First-principles data

zinc-blende SiC (3C, F-43m) containing 7.6×10²⁰ Te atoms/cm³ in place of 1.56% of the Si atoms, periodic array of neutral dopants, at the undoped r2SCAN lattice by DFT (r2SCAN) (remark: the same calculation in HSE06 missed its lab check) → relative SOC correction to m_opt for the undoped host with rigid bands at the same electron concentration n 0.0 %
the aqueous conversion of [In(C4H4O6)(H2O)4]⁺ (octahedral, singlet, ligand bound by 1 alcohol O and 1 carboxyl O, protonated at alcohol O and carboxyl O) to [In(C4H4O6)(H2O)3]⁺ (octahedral, singlet, ligand bound by 1 alcohol OH and 2 carboxyl O, protonated at alcohol O and coordinated alcohol O), balanced by liquid water; ligand, in any protonation state: L-tartrate by r2SCAN-D4/SMD//B3LYP-D4 with no outer waters (remark: not checked against measurements) → ΔG°(25 °C) 1.7 kJ mol⁻¹
non-crystalline Y2O3, reaction Y-O + HF → Y-F + H-O of one molecule with one Y-O bond, at one 2.18 Å bond picked for a low product, with the attacked Y bonded to 6 O, and the leaving O to 3 Y at angles of 98° and 110° to the bond, in the product by r2SCAN+rVV10 (remark: a learned potential made the glass; other bonds change too; the molecule falls apart with no barrier; the attacked bond doesn't fully break) → separation between the Y under attack and the departing O 2.26 Å, Y(attacked)–F(molecule) distance 2.49 Å, distance of the transferred hydrogen atom from the molecule's fluorine atom 3.45 Å, interatomic distance between the departing O and the migrating H 1.01 Å
otherwise clean Si0.5Ge0.5(001)-(2×1) strained to the Si lattice constant (−2.0%), reaction Cl* + H* → HCl(g) (recombinative desorption) at neighbouring atoms of two dimers in one row (Si-Cl and Si-H), 2.36 nm² cell by r2SCAN+rVV10 (remark: one random arrangement of the alloy; the saddle may be that of another motion) → TS distance between the Cl and H atoms that become bonded 1.29 Å, transition-state interatomic distance of the Si–H bond broken in the reaction 3.55 Å, transition-state interatomic distance of the Si–Cl bond broken in the reaction 2.69 Å, νi(TS), lower bound 245 cm⁻¹
4H-carborundum, F-P pair (F_C–P_C), 4H polytype, charge 0, on the C site with 4 Si at 1.89 Å, atom: F with 1 Si at 1.60 Å, part of the defect by HSE06 ΔSCF on r2SCAN geometries (remark: such values missed their lab check, which had only other elements) → ΔEB(F 1s) relative to F_C (q = +1) -1.48 eV
t-HfO2:Al (P42/nmc) with 6.25% Al on the cation sublattice and 1.56% charge-compensating V_O on the O sublattice, clamped to the polar phase's (001) plane at -3% biaxial strain, in its own lowest orientation, one quasi-random Hf30Al2O63 cell by DFT (PBEsol) (remark: the same calculation in r2SCAN+rVV10 missed its lab check; the tetragonal cell is distorted, and is tetragonal only on average) → energy relative to the polar orthorhombic Pca2_1 film -2.0 meV per formula unit
Ga dangling bond (backed by two As and one O) with added F near the interface of Al2O3 on cation-terminated In0.5Ga0.5As(001), 0.4 Å into the In0.5Ga0.5As from interface 1, the upper cation-terminated (001) face of In0.5Ga0.5As against Al2O3 by HISS (remark: one site in one model; shallow levels aren't counted; a lower structure may be missing) → stable charge state q for EF anywhere in the In0.5Ga0.5As band gap 0.00 e
gas-phase dissociative ionization e⁻ + Rh(Me-amd)(CO) → Rh(Me-amd)⁺ + CO + 2 e⁻, Me-amd: N,N'-dimethylacetamidinato by r2SCAN-D4//ωB97X-D3(BJ) (remark: not checked against measurements) → reaction threshold energy from thermochemistry at 0 K 8.90 eV
the reaction 3 RhCl(PF3)2(g) + 11 SiH2I2(g) → Rh3Si4(s) + 11/2 SiI4(g) + 6 PF3(g) + 3/2 SiCl2(g) + 11 H2(g) by ωB97M(2) with measured sublimation enthalpies and rev-vdW-DF2's formation energy of the solid (remark: the same calculation in ωB97M-V missed its lab check) → 298 K reaction enthalpy -6.19 eV
the asymmetric 88° grain boundary (-3 -4 1)/(1 2 -1) in FeB-type TiSi by DFT (r2SCAN) → largest Voronoi-vertex distance to the nearest nucleus 2.20 Å
TiN (100), bare, reaction MoCl5 → MoCl4* + Cl* at a full inhibitor layer of hexanethiol (bound by HexSH → C6H13S* + ½ H2; 5.6 per nm²), 1.78 nm² cell by optB88-vdW//r2SCAN+rVV10 (remark: not checked against measurements; other bonds change too; the inhibitors move aside, over an unknown barrier) → reaction energy from the separated reactants to the adsorbed products 0.26 eV
amorphous Si3N4 with surface densities of 4.3 NH2 and 4.3 NH per nm², reaction [C5H7O2]* + Hf(NO3)4 → NO3* + [C5H7O2]Hf(NO3)3 at a full inhibitor layer of acetylacetone (enol) (bound by Hacac + NH2* → C5H7O2* + NH3; 3.4 per nm²), less one molecule per cell,, 1.16 nm² cell by rev-vdW-DF2//r2SCAN+rVV10 (remark: not checked against measurements; from a constrained structure, not a true saddle; its edge-sharing tetrahedra may be unusually reactive; one patch of a glass that a learned potential made; the slab has a lower form) → TS energy relative to separated reactants 1.31 eV, ETS − EIS, with the adsorbed state as initial state (IS) 2.82 eV